Calculated properties

gaseous NiCl2(OH2); ωB97M-V//PBE0-D3(BJ); ground-state spin multiplicity 3